We ran r2SCAN+rVV10 on chalcopyrite BeSiP$_{2}$ and found that its minimum surface energy among terminations of the (001) plane is 1.403 J/m^2.